DFT results

At the r²SCAN+D3(BJ) level, hafnium vanadium iodide (HfVI6) [C2/m] shows a shortest Hf–X distance (X in the first shell) of 2.841 Å and a longest Hf–neighbour distance in the first coordination sphere of 2.841 Å.